Compound	Space group	System	Method	Remark	Result
aqueous reaction Si(NH2)3-NHSiH3 + H2F3⁻ (Si–N scission, SiN_x cluster model)	-	3 additional explicit H₂O, etchant at 1 mol L⁻¹, alternative pathway (associative) rather than the lowest found	LC-ωPBE-D3(BJ)/SMD//B3LYP-D4	this method missed its lab check; ωB97M-V's Si-N barriers are far below those from measured etch rates	maximum Gibbs energy rise from the reactants or any minimum to a later transition state at 25 °C 50.5 kJ/mol
HfZrO4	Cmmm	interstitial Ti	r2SCAN meta-GGA	the spin is unsure; a lower state may be missing	unpaired-spin count for q = +4 0.0; unpaired-spin count for q = +3 1; unpaired-spin count for q = +2 0.0; unpaired-spin count for q = +1 1; unpaired-spin count for q = -1 1; unpaired-spin count for q = -2 0.0
hydroxylated monoclinic HfO2(001), with 7.6 bridging OH per nm²	-	reaction O-H* + WF6 → O-WF5* + HF (first ligand exchange), lateral cell size 1.06 nm²	RPBE//r2SCAN+rVV10	not checked against measurements; includes a rearrangement after desorption; other bonds change too	volatile by-product desorption energy -1.10 eV
bare NiSi(010), in the setting Pnma, whose b is the shortest axis	-	etch step CH3F(g) → CH3 (on 2 Ni) + F (on 1 Si) (CH3F breaking its C-F bond), 1.13 nm² cell	transition-state theory on RPBE//r2SCAN+rVV10	not checked against measurements; the surface is metastable, as it has a lower form	log10 of the reaction rate per free site (s⁻¹) from the gas at 1 Torr and 25 °C -10.7; log10 of the reaction rate per free site (s⁻¹) from the gas at 1 Torr and 250 °C -4.9; log10 of the reaction rate per free site (s⁻¹) from the gas at 1 Torr and 600 °C -1.6